DFT results

formula	symmetry	case	theory	remark	result
diamond cubic Si	Fd-3m	interstitial H next to interstitial O, charge +1, Cs symmetry, local vibrational mode: the highest of 4, an asymmetric Si-H-Si stretch	PBEsol at r²SCAN's lattice	rough, as the stretch pulls hard on its neighbours	harmonic frequency calculated in the 64-atom host supercell with one k-point 1785 1/cm
amorphous SiO₂ surface carrying 4.1 × 10¹⁴ OH/cm²	-	band of the O-H stretch of hydrogen-bonded OH bonded to Si (the higher in wavenumber of 2 such; 2 modes per cell) at the reacting site after the step O-H* + SiMe3Cl → O-SiMe3* + HCl, simulation cell of 1.5 nm²	DFT (PBEsol)	such values missed their lab check in r2SCAN+rVV10; one small patch, and a learned potential made the glass; the product may have lower forms	ω_harm (intensity-weighted mean) 3354 1/cm